DFT results

Calculations on 6L WSe$_{2}$ with layer sequence AbA–BcB–CaC–BcB–CaC–AbA (bottom to top) (stacking listed bottom to top, anions in uppercase) with r2SCAN+rVV10 (remark: not checked against measurements) yield a share of the conduction band minimum on layer 5 from the bottom of 12 % and a share of the conduction band minimum on layer 6 from the bottom of 2 %.